{"compound": "conversion of the ring species cyclo[C(CH2)CHCHCHCH]* to cyclo[C(CH)CHCHCHCH]* with release of H* onto Ir(100)", "method": "rev-vdW-DF2", "remark": "this method missed its lab check", "reaction barrier measured from the adsorbed reactant [eV]": 0.78, "apparent activation barrier, referenced to the gas-phase reactant [eV]": -3.57}
{"compound": "dissociation of adsorbed Al(CH2CHCH2)Cl2 into adsorbed AlCl2 and CH2CHCH2 on the Al-terminated Ni2Al3(10-11) surface", "method": "optB88-vdW//rev-vdW-DF2", "remark": "the same calculation in rev-vdW-DF2 missed its lab check", "reaction barrier measured from the adsorbed reactant [eV]": 0.46, "apparent activation barrier, referenced to the gas-phase reactant [eV]": -2.40}
{"compound": "surface step SiH3N(CH3)2* → N(CH3)2* + SiH3* on Si-terminated tetragonal MoSi2(112) with a preadsorbed Si coverage of 16.9 nm⁻²", "system": "1.24 nm² cell", "method": "r2SCAN+rVV10//rev-vdW-DF2", "remark": "the same calculation in rev-vdW-DF2 missed its lab check on clean surfaces' barriers; the surface itself rearranges; the layer has a lower arrangement that the search missed; the layer rearranges into a lower form than its reference", "reaction barrier measured from the adsorbed reactant [eV]": 0.48}
{"compound": "reaction Al(N(CH3)2)3* → Al(N(CH3)2)2* + N(CH3)2* on Al-terminated RuAl(100) precovered with 1.9 Me-amd per nm²", "system": "1.61 nm² cell, Me-amd: N,N'-dimethylacetamidinate", "method": "RPBE//rev-vdW-DF2", "remark": "the reactant is unbound in this method, so this means little", "reaction barrier measured from the adsorbed reactant [eV]": 0.75}